DFT results

Crystal & Symmetry & Theory & Volume [Å³/atom] \\
\hline
Ca2YF7 & #139 & r2SCAN+rVV10 & 12 \\
Ba2CuSbTe & #194 & DFT-r2SCAN & 35 \\
Rb2CoO2 & #139 & r2SCAN+rVV10 & 22 \\
Mn2Ga2S5 & P-3m1 & r2SCAN+rVV10 & 20 \\